Calculated properties

Zr2HfS4Se2 (P-3m1, trigonal) by HSE06+BSE → EB of the lowest-lying direct exciton 0.234 eV, spectral position of the lowest-energy bright exciton 1.726 eV, optical absorption threshold at 10 per micron 1.633 eV
C2H8N2 (P21/c), at 2 GPa by HSE06+BSE → EB of the lowest-lying direct exciton 0.797 eV, spectral position of the lowest-energy bright exciton 5.246 eV, index of refraction n at a wavelength of 589 nm accounting for electron-hole attraction 1.719
YAlCl6 (C2), -2% biaxial strain in the (001) plane by HSE06+BSE → EB of the lowest-lying direct exciton 1.349 eV, spectral position of the lowest-energy bright exciton 4.841 eV, index of refraction n at a wavelength of 589 nm accounting for electron-hole attraction 1.903
ordered RbO2I0.25Cl0.75 (Imm2, orthorhombic) by HSE06+BSE → EB of the lowest-lying direct exciton 2.128 eV
CsHS (P21/m, monoclinic), on the lattice of CsHSe by HSE06+BSE → EB of the lowest-lying direct exciton 1.255 eV, spectral position of the lowest-energy bright exciton 2.740 eV, index of refraction n at a wavelength of 589 nm accounting for electron-hole attraction 1.895
tetragonal TiCaO3 perovskite by G0W0+BSE → EB of the lowest-lying direct exciton 0.490 eV, index of refraction n at a wavelength of 589 nm accounting for electron-hole attraction 2.353; vs measured: TiCaO3 (perovskite, Pnma): refractive index 2.34 (at 589 nm)
Ge10H16O5 (P1, triclinic), at 2 GPa by HSE06+BSE → EB of the lowest-lying direct exciton 0.791 eV, index of refraction n at a wavelength of 589 nm accounting for electron-hole attraction 2.275
Ca2MoO5 (I4mm) by G0W0+BSE → EB of the lowest-lying direct exciton 2.669 eV, spectral position of the lowest-energy bright exciton 2.961 eV, index of refraction n at a wavelength of 589 nm accounting for electron-hole attraction 1.776